DFT results

Task: estimate the r²SCAN-D4/SMD//B3LYP-D4 result for the aqueous cleavage of the Si-O bond of Si(OH)F2-OSi(OH)3 (a cluster model of SiO2) by HF2⁻ (3 further explicit waters, etchant at 1 mol/L, associative path) (remark: this method missed its lab check).
Answer: Gibbs free energy of the reactant complex relative to the separated reactants at 25 °C -20.2 kJ/mol, activation free energy ΔG‡ from the isolated reactants to TS1 at 25 °C (H transfer with formation of the Si-F bond) -1.3 kJ/mol, relative free energy ΔG of the adduct IM1 at 25 °C (separated reactants taken as zero) -28.2 kJ/mol, Gibbs free energy of TS2 (Si–F bond formation with H transfer) relative to the separated reactants at 25 °C 17.8 kJ/mol, relative free energy at 25 °C of the adduct formed as the second intermediate, with the sum of the isolated reactants set to zero -0.1 kJ/mol and free energy of adduct intermediate IM3 with respect to the isolated reactants at 25 °C -12.5 kJ/mol

Q: What does DD-RSH-CAM give for a tin atom occupying an indium lattice site in c-indium oxide (on the 8a site with 6 O neighbours at a mean 2.18 Å)?
A: The nearest-neighbour distance dNN of Sn (neighbour: O), charge +1 is 2.08 Å and the tin displacement from the lattice site in the +1 charge state is 0.00 Å.

Task: estimate the r2SCAN result for S substituting for Si at the (211) twin boundary in C11b MoSi2 (substituting for Si 2.0 Å from the boundary plane, one solute atom per 0.85 nm²) (remark: not checked against measurements).
Answer: impurity segregation energy with respect to a substitutional lattice site in bulk MoSi2 (negative if bound) -0.14 eV

Q: What does r²SCAN+rVV10 give for MeCHO adsorbed on TiN(111), with a full layer of O in the places of the next N, and H on one O in three (coverage 1.08 per nm², intact) (remark: an idealized termination)?
A: The deformation energy of the surface is 0.05 eV, the adsorbate deformation energy is 0.01 eV, the adsorbate-surface interaction energy E_int at the adsorbed geometry is -0.69 eV and the nonlocal dispersion component of E_ads is -0.22 eV.